First-principles data

Mg4Rh2H11 [P4mm, no. 99]; anisotropic Eliashberg theory in PBEsol; superconducting temperature by anisotropic Eliashberg theory 9.7 K
Li2GeSi [P4/mmm, no. 123]; anisotropic Eliashberg theory in PBEsol; superconducting temperature by anisotropic Eliashberg theory 4.1 K
HfSiTe [P4/nmm, no. 129]; anisotropic Eliashberg theory in PBEsol; superconducting temperature by anisotropic Eliashberg theory 0.0 K
HfRh6Si4 [P-6m2]; anisotropic Eliashberg theory in PBEsol; superconducting temperature by anisotropic Eliashberg theory 0.0 K